Simulation summary

* C28H24N2S2 (P-1): r2SCAN+rVV10 conduction-band effective mass at 2° from the a axis 1.5 m_e, electron mass 10° off the [111] direction 30 m_e
* KRaVS₄ (P2₁/m): r2SCAN+rVV10 electron effective mass along the b axis 1.2 m_e, m_e* (⊥ ab) 3.0 m_e, a-axis electron effective mass 4.5 m_e
* C₁₃H₁₀Br₂FNO (P1̄): r2SCAN+rVV10 electron mass 6° off the [011̄] direction 1.9 m_e, electron mass 19° off the [111] direction 2.8 m_e, effective electron mass at 13° to the a* axis 9.0 m_e
* beta-AgVO₃ (Cm): DFT (r2SCAN) m_e* at 6° from the ab-plane normal 2.7 m_e, electron effective mass along the b axis 3.5 m_e, conduction-band effective mass at 6° from the a axis 13 m_e
* BaCu₂(TeO₃)₂Cl₂ (P2₁): DFT (r2SCAN) effective electron mass at 8° to the a* axis 2.3 m_e, electron effective mass along the b axis 5.3 m_e, conduction-band effective mass at 8° from the c axis 9.6 m_e
* Tl₃(B₁₂H₁₂)Cl (R3̄m): DFT (r2SCAN) ab-plane effective electron mass 0.94 m_e, c-axis electron effective mass 0.97 m_e
* Ti₁₉O₃₀ (P1): r2SCAN+U effective electron mass at 11° to the a* axis 20 m_e, electron effective mass at 11° from the b axis 30 m_e
* LaBePuN₃ (P1̄): DFT (r2SCAN) electron mass 24° off the [11̄1] direction 0.95 m_e, electron effective mass at 14° from the b axis 1.9 m_e, effective electron mass at 18° to the a* axis 3.1 m_e